Computed values

When C8H11FN6O7 [Cc] is calculated with r2SCAN+rVV10, the CBM effective mass is 28.00 m_0.